Computed values

| Crystal | Symmetry | System | Theory | Result |
|---|---|---|---|---|
| ordered W0.5Mo0.5GeSi | C2/m | biaxial ε_∥ = +1.5%, (010) plane | DFT-PBEsol | longest distance from Mo to its first shell of neighbours 2.722 Å; strain normal to the (010) plane -0.798 % |
| τ-boride B6Co21Ta2 | - | - | rVV10 | magnetic moment 0.63 μB/atom |
| ordered In0.5Ga0.5As | P3m1 | biaxial ε_∥ = +0.8%, (0001) plane | MACE-MPA-0 (machine-learned potential) | energy relative to the unstrained cell 1.191 meV/atom; mean in-plane stress, positive in tension 0.876 GPa |
| GaAlSb2 | P-4m2 | -1% biaxial strain in the (001) plane | PET-OMAD-S (machine-learned potential) | lowest optical phonon at the zone centre (negative if imaginary) 60.16 cm⁻¹ |